DFT results

When the (010) face of K2 Pt1 Sb2 (space group Cmcm, orthorhombic) (14.5 Å thick film) is calculated with HSE06, the average nearest-neighbour interatomic distance is 2.964 Å, the z_max − z_min of the slab's atomic positions is 12.66 Å and the minimum nearest-neighbour distance is 2.672 Å. When Pb substituting for As (site 2 of 2) in Cs2As3 (space group Fmmm) (1 in 18) is calculated with PBEsol+D3(BJ) (remark: doubtful: it includes the strain energy of another functional's geometry), the energy of substitution is 0.96 eV.